[DFT-r2SCAN] amorphous InGaZnO4 generated with a cooling rate of 270 K/ps, O atom (neighbours Ga at 1.83 Å (which has 4 O), In at 2.20 Å (5 O), In at 2.26 Å (7 O), In at 2.41 Å (5 O); 3.68 Å from the defect) at an O vacancy holding one H (charge 0; as H on metal; the missing O was bonded to 1 In, 1 Ga and 2 Zn; nearest metals Zn at 1.7 Å, In at 2.1 Å, Ga at 2.3 Å, Zn at 2.4 Å and In at 3.4 Å) (remark: not checked against measurements; a learned potential made the glass; it may ionize in a larger cell; this form is never the stable one in HSE06): isotropic ¹⁷O hyperfine constant a_iso = -63.9 MHz, principal ¹⁷O hyperfine coupling constant of smallest magnitude = -54.5 MHz, ¹⁷O hyperfine principal value (intermediate in magnitude) = -54.6 MHz, ¹⁷O hyperfine principal value (largest in magnitude) = -82.6 MHz